Calculated properties

Compound & System & Theory & Result \\
\hline
[SbCl$_6$]- in aqueous media & octahedral, S = 0 & ωB97M-V/SMD//B3LYP-D4 with no outer waters & q$_{IAO}$(Sb) 1.58 e; average IAO charge per Cl ligand -0.43 e \\
[Sb(C$_2$H$_3$O$_2$)(OH)$_2$(H$_2$O)] in water & seesaw, singlet, ligand bound by 1 carboxyl O; ligand, in any protonation state: acetate & ωB97M-V/SMD//B3LYP-D4 with no outer waters & q$_{IAO}$(Sb) 1.62 e; intrinsic atomic orbital charge on the acetate ligand -0.64 e; IAO group charge averaged over the hydroxide ligands -0.54 e; intrinsic atomic orbital (IAO) charge of the aqua ligand 0.09 e; max q$_{IAO}$(H) 0.425 e \\